Simulation summary

When a C atom (in C9H16HfN2; bonded to 2 H and N) of the adsorbed product of the step O-Hf(C5H5)(NMe2)2* + H → O-Hf(C5H5)(NMe2)(NMeCH2)* + H2 (earlier: HfCp(NMe2)3 binds at O-H and loses NMe2 as HNMe2) on (101)-oriented α-cristobalite SiO₂ with a single-silanol surface concentration of 4.9 × 10¹⁴ cm⁻² (θ = 0.61 nm⁻²) is calculated with PBEsol ΔSCF on r2SCAN+rVV10 geometries (remark: not checked against measurements; the product may have lower forms; about the mean of a spin-split line), the C 1s binding energy shift vs. C bound to 3 H and N in HfCp(NMe2)3 vapor is -0.73 eV.